DFT results

Q: What does transition-state theory on rev-vdW-DF2//r2SCAN+rVV10 (no better than guessing on published processes) give for the initial uptake of trimethylindium after the inhibitor (dimethylamino)trimethylsilane (100 Pa; a layer with a one-molecule gap in each cell wherever it stays) on bare (100) face of TiN vs. amorphous SiO$_{2}$ with 4.1 OH per nm² (precursor partial pressure 10 Pa) (remark: this method missed its lab check on sticking probabilities; first steps on ideal surfaces, not a film's selectivity; one patch of a glass that a learned potential made; the limits are for a further step that takes 1 s or no time; the slab has a lower form; this approach missed its lab check on selectivity; uptake on SiO2 may be too high)?
A: The lower-bound log₁₀ uptake-rate ratio, TiN(100)/SiO$_{2}$, at 150 °C is -0.8, the lower-bound log₁₀ uptake-rate ratio, TiN(100)/SiO$_{2}$, at 250 °C is -3.0, the upper-bound log10 uptake-rate ratio TiN(100)/SiO$_{2}$ at 150 °C is 8.0 and the upper-bound log10 uptake-rate ratio TiN(100)/SiO$_{2}$ at 250 °C is 6.8.